Calculations on NaRa2O6Br in Fm-3m (-1.5% (001) biaxial strain) with HSE06 yield a computed smallest direct gap of 2.854 eV. With MACE-MPA-0 (machine-learned potential), we obtain for Cu4AgIn in Cmmm (remark: without LO-TO splitting) a top optical phonon of 201 cm-1. Calculations on In6GaAs3Sb4 in Cm (P = 2 GPa) with r2SCAN yield a lattice constant a of 19.15 Å, a lattice constant b of 4.406 Å, a lattice constant c of 10.76 Å, a density of 5.793 g/cm³, a mean distance to the nearest neighbour of 2.641 Å and a shortest distance from As to its first shell of neighbours of 2.459 Å. With SCAN, we obtain for GaBiS2 in P2/c a density of states within about 0.2 eV of the Fermi level of 0.112 states/eV per atom. With PET-OMat-S (machine-learned potential), we obtain for Lu2S2Te in Immm a bulk modulus of 49 GPa. Calculations on hexagonal-diamond germanium (-1.2% (11-20) biaxial strain) with AM05 yield a lowest optical phonon at the zone centre (negative if imaginary) of 48.51 cm⁻¹. Calculations on Ca2PdN2 in I4/mmm with SevenNet-l3i5 (machine-learned potential) yield an energy of formation of -0.57 eV/atom. Calculations on Hf2AlSi2 in Immm with r2SCAN yield a longest distance from Hf to its first shell of neighbours of 3.441 Å.